At the HSE06 on r2SCAN geometries level, an H atom (neighbours Ga at 1.64 Å (which has 4 O), Ga at 1.92 Å (4 O); nearest O at 2.30 and 2.46 Å) at an O vacancy holding one H (charge -1; as H on metal; the missing O was bonded to 1 In and 2 Ga; nearest metals In at 1.8 Å, Ga at 1.8 Å, Ga at 2.4 Å, Ga at 3.2 Å and Ga at 3.3 Å) in a-In–Ga–Zn–O with cation ratio In:Ga:Zn = 1:4:1 (remark: such values missed their lab check, which had only other elements; a learned potential made the glass; metals trap two of the electrons, and in HSE06 such forms are almost never as stable as charge +1) shows a quadrupolar coupling C_Q(²H) of 0.058 MHz and an electric field gradient asymmetry parameter of 0.44. At the rev-vdW-DF2 level, Si3H8 adsorbed on Si-terminated C54-TiSi2(111) precovered with 3.9 (Cp) per nm² (1.82 nm² cell) (remark: it may split as it lands; the layer has a lower arrangement that the search missed) shows a longest Si–H bond in the adsorbed species of 1.50 angstrom and an intra-adsorbate Si–Si bond length of 2.35 angstrom. According to PBEsol on r2SCAN geometries, Ru at an Ti site in a-Ti47N33O20 (mean over sites) (remark: not checked against measurements; a learned potential made the glass; sites were chosen for an easy hop of the host's atom) has a binding energy to a neighboring Ti vacancy (positive = attractive) of -0.26 eV and a vacancy-hop activation energy relative to Ti self-diffusion (migration barrier difference minus binding energy) of 0.12 eV. According to PBEsol ΔSCF on HSE06 geometries, an O atom (bonded to 3 Hf at 1.97 to 2.26 Å; 5.7 Å into the amorphous HfO2 from the interface) in a stack of amorphous InGaZnO4 capped with amorphous HfO2 (remark: atoms' shifts narrowly missed their lab check; one small model of the interface) has a core-level shift (CLS) of O 1s from its mean binding energy at interior sites of the amorphous HfO2 of -0.31 eV, an O 1s binding-energy shift in the initial-state approximation, referenced to the mean line inside the amorphous HfO2 layer of -0.20 eV and a ΔBE(O 1s) from final-state screening (vs. a-HfO2 interior average) of -0.11 eV. At the ωB97M-V//r2SCAN+rVV10 level, NH2 adsorbed on the β-Si3N4(0001) surface bearing 6.0 Cl and 6.0 NH groups per nm² (coverage 0.67 per nm², intact) (remark: not checked against measurements; at best metastable, as a reacted form is lower in r2SCAN+rVV10) shows an electronic adsorption energy ΔE_ads, exothermic negative of -0.15 eV. According to PBEsol on HSE06 geometries, the O-Zr pair (O_i–Zr_Hf) in m-HfO2 (charge +1, spin 1/2, about C1 symmetry, nucleus: O with 2 Hf at 2.06 to 2.13 Å, 1 Zr at 2.10 Å and 1 O at 2.20 Å, 2.2 Å from the atom with the most spin) (remark: this charge is never the stable one) has a ¹⁷O hyperfine coupling (Axx + Ayy + Azz)/3 of -22.1 MHz, an anisotropic ¹⁷O hyperfine coupling constant b (A∥ = a + 2b) of -32.1 MHz, an eQV_zz/h at the ¹⁷O nucleus of -2.20 MHz and a Voronoi atomic spin population ρ of 0.202 electrons. At the r2SCAN level, a Zn atom (bonded to 4 O; 2.86 Å from the defect) at an O vacancy (charge +2; the missing O was bonded to 4 Zn; nearest metals Zn at 2.1 Å, Zn at 2.6 Å, Zn at 2.8 Å, Zn at 2.9 Å and Ga at 3.5 Å) in a-In–Ga–Zn–O with cation ratio In:Ga:Zn = 1:3:6 (remark: not checked against measurements; a learned potential made the glass; without the cell's charged background, about 0.2 eV higher per unit of positive charge; with the core hole its sign may differ) shows a Zn 1s XPS binding energy shift (initial-state approximation) referenced to the mean of all Zn sites in the defect-free film of 0.28 eV and a Zn 1s binding energy shift without final-state effects, relative to the same atom in the absence of the defect of 0.49 eV. At the rev-vdW-DF2 on r2SCAN+rVV10 geometries level, Pb adatom on a free-standing 1T-PtSe2 monolayer with a nearest-neighbour Se divacancy across the layer, one vacancy in the top and one in the bottom face (remark: the same calculation in r2SCAN+rVV10 missed its lab check; may not be converged) shows an E_sheet + E_free atom − E_sheet+atom at the most stable site of 4.00 eV, an energy at the top of the pass-through barrier, relative to the atom far from the sheet of -2.65 eV, an energy at the most stable site relative to an adatom on the pristine sheet of -2.34 eV and an energy relative to an adatom on the pristine sheet at the transition state for passing through of -1.00 eV.